Calculations on a Ga atom (with a share of the trapped electrons; neighbours O at 1.84, 1.92 and 1.92 Å; nearest metal Zn at 2.51 Å; 1.67 Å from the defect) at an O vacancy (charge 0; the missing O was bonded to 1 In, 2 Ga and 1 Zn; nearest metals Ga at 1.7 Å, Zn at 1.8 Å, In at 2.4 Å, Ga at 2.5 Å and Ga at 3.4 Å) in InGaZnO₄ in a low-density amorphous state at 5.53 g/cm³ with r²SCAN (remark: a learned potential made the glass) yield an increase in s-electron count within the atomic sphere relative to the same atom without the defect of 0.09.